Computed values

the gas-phase reaction Ir(allyl)(chd) → Ir(allyl) + chd (chd: 1,3-cyclohexadiene) was studied in PBE0-D3(BJ), where its shortest Ir–C bond distance to the departing ligand in the reactant equals 2.102 Å, its upper end of the range of Ir–C distances to the leaving ligand in the optimized reactant structure equals 2.165 Å, its summed Wiberg-Mayer bond order to the departing ligand equals 1.89, its sum of Bader atomic charges over the leaving ligand in the reactant equals -0.16 e and its electronic dissociation energy with fragments kept at their geometries in the reactant equals 521 kJ mol⁻¹. Within PBE0-D3(BJ), the gas-phase reaction Ir(hfac)(chd) → Ir(hfac) + chd (chd: 1,3-cyclohexadiene, hfac: hexafluoroacetylacetonato) is found to have a shortest Ir–C bond distance to the departing ligand in the reactant of 2.073 Å, an upper end of the range of Ir–C distances to the leaving ligand in the optimized reactant structure of 2.108 Å, a summed Wiberg-Mayer bond order to the departing ligand of 2.19, a sum of Bader atomic charges over the leaving ligand in the reactant of -0.04 e and an electronic dissociation energy with fragments kept at their geometries in the reactant of 642 kJ mol⁻¹. Within PBE0-D3(BJ), the gas-phase reaction Ir(C5Me5)(chd) → Ir(chd) + C5Me5 (chd: 1,3-cyclohexadiene) is found to have a shortest Ir–C bond distance to the departing ligand in the reactant of 2.165 Å, an upper end of the range of Ir–C distances to the leaving ligand in the optimized reactant structure of 2.244 Å, a summed Wiberg-Mayer bond order to the departing ligand of 1.37, a sum of Bader atomic charges over the leaving ligand in the reactant of -0.18 e and an electronic dissociation energy with fragments kept at their geometries in the reactant of 583 kJ mol⁻¹.